Simulation summary

compound & case & theory & remark & Mo 3d5/2 binding energy (referenced to the Fermi level, calibrated to one measured line) [eV] & molybdenum 3d5/2 core-electron binding energy shift (ΔCEBE) from the same level in the substrate [eV] \\
\hline
bare Mo(110) & surface Mo atom (bonded to 10 Mo, and to O of the adsorbate; level with the adsorbate-free surface's top heavy atom; one of 3 alike) beside intact adsorbed tBuCOOH, coverage 0.89 per nm² & RPBE ΔSCF on r²SCAN+rVV10 geometries & its lab check passed, but had no case like this & 227.83 & -0.07 \\